Calculated properties

a single Cr adatom at an A step (with a square microfacet) of Pd(111) by r²SCAN+rVV10 (remark: this method missed its lab check on barriers; the slab's magnetism may be an artefact) => hopping barrier on the upper terrace 0.083 eV, hopping barrier along the step's foot 0.401 eV, barrier for descending the step by a hop, from its upper edge 0.570 eV, Ehrlich-Schwoebel barrier by a hop (descent saddle less terrace saddle) 0.569 eV, barrier for descending the step by exchange, from its upper edge 0.295 eV, Ehrlich-Schwoebel barrier by exchange (descent saddle less terrace saddle) 0.294 eV